crystal; system; functional; remark; ΔE_seg from a bulk Mo interstitial site (negative = attractive) [eV]
bcc Mo symmetric tilt Σ9 (114)/[1-10] GB with B solute; lowest-energy interstitial site, one solute atom per 0.84 nm²; r²SCAN; this method missed its lab check; -3.45